Calculated properties

| Crystal | System | Theory | Remark | Result |
|---|---|---|---|---|
| defect complex of C_O and H near the interface of amorphous Al2O3 on amorphous In3GaZn2O8 | 2.3 Å deep in a-In3GaZn2O8, measured from interface 1 | r²SCAN | one site in one model; one charge is only metastable; the glass itself may hold the carrier; the passivant doesn't stay bonded at the defect; includes a wider rearrangement of the stack; an unsure charge correction; its depth differs with its charge; the same calculation in HSE06 missed its lab check | ε(+7/+5) − E_VBM, a-In3GaZn2O8 1.43 eV |
| an O vacancy with added N near the interface of amorphous HfO2 on amorphous In3GaZn2O8 | 0.5 Å into the amorphous In3GaZn2O8 from interface 1 | r²SCAN | one site in one model; a metastable level in HSE06; the glass itself may hold the carrier; the passivant doesn't stay bonded at the defect; includes a wider rearrangement of the stack; its depth differs with its charge; the same calculation in HSE06 missed its lab check | ε(+5/+4) − E_VBM, a-In3GaZn2O8 1.07 eV |